- polar orthorhombic HfO₂ with Si substituting for 9.38% of the cations, 0 GPa, Hf₂₉Si₃O₆₄ quasirandom supercell, single configuration: r2SCAN+rVV10 (remark: the polar phase is strongly distorted; the cell is held, and may deform if free) effective frequency of the polar phonons 258 cm^-1
- SiC (No. 216), lattice C atom given an initial recoil energy, E_PKA = 18.8 eV, one run, T = 0 K, 184 atoms, CN = 4 (Si), initial velocity ≈3° off [100] and 52° off the PKA→bonded neighbor vector, impact parameter b = 0.2 Å to C 4.3 Å ahead: r2SCAN molecular dynamics time at which the potential energy reaches its maximum 60.2 fs, distance of the primary knock-on atom (PKA) from its initial position when the potential energy is highest 3.29 Å, C–C distance of closest approach in the simulation cell 1.27 Å, minimum C–Si distance reached in the cell 1.54 Å, Si–Si distance of closest approach in the simulation cell 2.33 Å
- W (Im-3m), Mn on W's site at the 1/2⟨111⟩ screw dislocation, Burgers vector 1/2⟨111⟩, line along ⟨111⟩, one defect per 8.2 Å of line: GGA-PBEsol Mn nearest-neighbour distance at the dislocation core 2.62 Å, Löwdin charge on Mn at the dislocation core 0.41 e, Hirshfeld moment on the Mn atom at the dislocation core 1.85 Bohr magnetons, separation between the most favourable binding site and the centre of the dislocation core 1.5 Å, excess Voronoi cell volume at its preferred segregation site in the solute-free core 3.4 %
- Al/Ir-terminated IrAl(110) with adsorbed CH₃NCH₂: detailed balance with unit sticking on optB88-vdW//rev-vdW-DF2 (remark: the same calculation in rev-vdW-DF2 missed its lab check on binding energies) log10 k_des (s⁻¹) at 200 °C 1.9, log10 k_des (s⁻¹) at 300 °C 4.8, log10 k_des (s⁻¹) at 400 °C 6.7
- gas-phase reaction GeBr4 + NH3 → GeBr3(NH2) + HBr: PBE0-D3(BJ) (remark: not checked against measurements) ΔH(298 K) of reaction 53.0 kJ mol⁻¹, entropy of reaction, ΔS_rxn (T = 298 K, P = 1 bar) 22 J/(mol K)
- fluorine-terminated germanium (111) with one Ge-F bond per top-layer atom, etch step (*Ge)3GeF + HF(g) → (*Ge)2GeF2 + *GeH (HF breaking the Ge-Ge back bond), cell area 1.25 nm²: transition-state theory on rev-vdW-DF2//r2SCAN+rVV10 (remark: r2SCAN+rVV10 missed its lab check on barriers; a structure isn't fully relaxed) log10 of the elementary-step rate per free surface site in s⁻¹ from the gas at p = 1 Torr and T = 25 °C -21.9, log10 of the elementary-step rate per free surface site in s⁻¹ from the gas at p = 1 Torr and T = 250 °C -11.4, log10 of the elementary-step rate per free surface site in s⁻¹ from the gas at p = 1 Torr and T = 600 °C -5.7
- two-atom system of uncharged Sc and Cr in free space, lowest electronic state located, positive if the negative end points away from Cr: scalar-relativistic r2SCAN dipole moment at a separation of 1.8 Å -2.29 D, dipole moment at a separation of 2 Å -1.77 D
- hexagonal wurtzite AlN having Mg on 6.25% of its cation sites and compensating vacancies on 2.08% of its N sites, 0 GPa, Al₄₅Mg₃N₄₇ quasirandom supercell, single configuration: HSE (remark: the same calculation in r2SCAN+rVV10 missed its lab check) high-frequency relative permittivity ε∞ perpendicular to c 4.16, out-of-plane optical dielectric constant (parallel to c) 4.35
- m-HfO₂, (Hᵢ + Nᵢ) complex, charge 0, atom: Hf with 7 O at 2.11 to 2.25 Å and 1 N at 2.20 Å, 2.2 Å from the defect: r²SCAN ground-state Bader charge of Hf 2.63 e, change in Hf Bader charge relative to the perfect crystal -0.02 e
- gaseous AlH(nPr), name: hydrido(propyl)aluminium: ωB97M-V//ωB97X-D3(BJ) Al 3p character of the excess-electron orbital in the relaxed anion 47 %, Al 3s character of the excess-electron orbital in the relaxed anion 30 %, H 1s character of the excess-electron orbital in the relaxed anion 8 %, C 2p character of the excess-electron orbital in the relaxed anion 8 %, fraction of the relaxed anion's excess-electron orbital outside the occupied free-atom shells 5 %, rms radius of the added electron's orbital at the anion equilibrium geometry 2.1 Å
- thermal ALD of NiSi on Ni/Si-terminated NiSi(111) from Ni(iPr-amd)2, then SiH3N(CH3)2, doses: 10 Pa for 2 s then 100 Pa for 10 s, with 5 s purges, iPr-amd: N,N'-diisopropylacetamidinate: a mean-field microkinetic model on rev-vdW-DF2 (worse than guessing on published processes) (remark: this model missed its lab check; growth from the precursor alone may be false; the precursor already loosens a ligand as it lands; the model has no sink for the precursor's carbon, so any that stays limits growth; no growth of NiSi, with solid SiC favoured; that may be false, as this functional puts deposition too far uphill; not yet steady) net Ni gain per ALD cycle at a substrate temperature of 300 °C 0.00 atoms/nm², net Si gain per ALD cycle at a substrate temperature of 300 °C 0.0051 atoms/nm²
- thermal ALD of Al3Sc on Al/Sc-terminated Al3Sc(111) from ScI3, then AlCl3, then H2, doses: 10 Pa for 2 s then 100 Pa for 10 s then 100 Pa for 10 s, with 5 s purges: a mean-field microkinetic model on RPBE//rev-vdW-DF2 (worse than guessing on published processes) (remark: this model missed its lab check; saturation is unsure, as dense layers rebuild the surface; no growth of Al3Sc; that may be false, as this functional puts deposition too far uphill) net Al gain per ALD cycle at a substrate temperature of 200 °C -0.13 atoms/nm², net Sc gain per ALD cycle at a substrate temperature of 200 °C -0.044 atoms/nm²
- step H₂O* + Cl* → HCl* + OH* on the Al-terminated γ-TiAl(110) surface: harmonic transition-state theory on optB88-vdW//rev-vdW-DF2 (remark: the same calculation in rev-vdW-DF2 missed its lab check on barriers; a lower minimum lies just before the saddle) log10 k_fwd (s⁻¹ per site, unit coverages) at 200 °C 7.5, log10 k_fwd (s⁻¹ per site, unit coverages) at 300 °C 8.1, log10 k_fwd (s⁻¹ per site, unit coverages) at 400 °C 8.6
- amorphous In-Ga-Zn-O (In:Ga:Zn = 2:1:2), O atom (neighbours Zn at 1.96 Å (which has 4 O), In at 2.08 Å (5 O), In at 2.09 Å (6 O); 3.01 Å from the defect) at an O vacancy (charge 0; the missing O was bonded to 1 In and 2 Ga; nearest metals Ga at 1.6 Å, Ga at 1.6 Å, In at 2.7 Å, Ga at 3.2 Å and Zn at 3.3 Å): LAK on r2SCAN geometries (remark: such values missed their lab check; a learned potential made the glass) C_Q(¹⁷O) 4.62 MHz, EFG asymmetry parameter η 0.32
- oxidative addition RhCl(PF₃)(g) + HCl(g) → RhHCl₂(PF₃)(g): ωB97X-D3(BJ) q_Hirshfeld(Rh) in the first reactant 0.35 e, length of the reacting Cl–H bond in the second reactant 1.28 Å, Mayer bond order of the second reactant's reacting chlorine–hydrogen bond 0.99, Hirshfeld charge of the chlorine atom in the second reactant -0.13 e
- bare Ta(110), ordered monolayer of the carboxylic acid C5H10O2 (R-COOH → RCOO* + ½ H2, R = butyl), 3.72 molecules per nm², 2 per cell: optB88-vdW on rev-vdW-DF2 geometries (remark: not checked against measurements; noisy by about 0.05 eV) substrate work function before coating 4.99 eV
- initially bare AlN(10-10), after adsorbing 19.4 F per nm², reaction HF(g) → F(surface) + 1/2 H2(g), 0.93 nm² cell: HSE06//r2SCAN+rVV10 (remark: not checked against measurements; a rebuilt layer, which a real surface needn't reach) average ΔE of reaction over the coverage range from zero to the present coverage -0.84 eV
- amorphous SiO₂ surface with an OH density of 4.1 nm⁻², reaction O-[C4H12NSi]* + Hf(NEtMe)4 → O-Hf(NEtMe)3* + [C4H12NSi]NEtMe (Hf(NEtMe)4 = tetrakis(ethylmethylamido)hafnium) at a full inhibitor layer of bis(dimethylamino)dimethylsilane (bound by SiMe2(NMe2)2 + H* → SiC4H12N* + C2H7N; 2.1 per nm²), 1.45 nm² slab cell, gas phase at 10 Pa: transition-state theory on HSE06-D3(BJ)//r2SCAN+rVV10 (remark: not checked against measurements; an unconfirmed saddle; one patch of a glass that a learned potential made; the separated products may be too high; the slab has a lower form; with estimated vibrations) log₁₀ of the net reaction rate per surface site (s⁻¹) at 150 °C, side reactions ignored -29.2, log₁₀ of the net reaction rate per surface site (s⁻¹) at 250 °C, side reactions ignored -25.1, log₁₀ of the net reaction rate per surface site (s⁻¹) at 350 °C, side reactions ignored -22.4
- the coincidence interface of Cu(111) with Al-terminated wurtzite AlN(0001), matched at 13:9 surface cells, rotated by 13.9°, AlN strained by -2.2% and -2.2%: r²SCAN (remark: an idealized interface) minimum interfacial Cu-Al distance 2.49 Å, minimum interfacial Cu-N distance 2.97 Å
- aqueous Si(OSiH₃)₂Cl-OSiH₃ + HF₂⁻ reaction (Si–O cleavage, SiO₂ cluster model), 3 additional explicit water molecules, 1 M etchant, associative mechanism: ωB97M-V/C-PCM//B3LYP-D4 (remark: this method missed its lab check) Gibbs free energy of activation ΔG‡ at 25 °C for the greatest climb from the reactants or any previously reached minimum 58.6 kJ mol⁻¹, lg(k/s⁻¹) per bond from Eyring theory at 25 °C and c(etchant) = 1 mol/L 2.5
- HF-assisted hydrolysis of the Si–F bond in Si(OSiH₃)(OH)₂–F (a cluster model of fluorinated SiO₂) in aqueous solution, 3 additional explicit water molecules, 1 M etchant, associative mechanism: r2SCAN-D4/SMD//B3LYP-D4 (remark: this method missed its lab check; the change with temperature is unreliable) lg(k/s⁻¹) per bond from Eyring theory at 80 °C and c(etchant) = 1 mol/L 1.2
- elementary step Si₂H₆* + I* → SiH₃SiH₂* + HI* on TiSi(210) with Si termination (b < c < a setting): r2SCAN+rVV10//rev-vdW-DF2 (remark: not checked against measurements; an adsorbate has partly split) reaction energy with each species adsorbed separately 0.84 eV
- borosilicate glass (Si₃₀B₈O₇₂ model, Si:B = 15:4), reaction B-O + H2O → B-OH + H-O of one molecule with one B-O bond, at the bond with the most stable TS found: r2SCAN on r2SCAN+rVV10 geometries (remark: barely checked against measurements; the glass is a bond-switching model; probably about 0.2 eV too low, to judge by coupled cluster on molecules) Ea (from the molecule's lowest state next to the bond) 0.83 eV
- alpha-Al₂O₃, Va(Al), total magnetization (μB): 2 for q = +1, 3 for q = 0, metastable minimum for q = +1: DD-r2SCAN (remark: may be a broken-symmetry spin state; the spin is unsure; such values missed their lab check) classical (Franck-Condon) emission energy for radiative electron capture at charge +1 6.59 eV, vertical excitation energy from the defect level to the CBM, initial charge state 0 9.68 eV, photon energy of vertical emission on hole capture at charge 0, if radiative 0.47 eV, vertical photoionization energy for hole emission from charge state +1 3.56 eV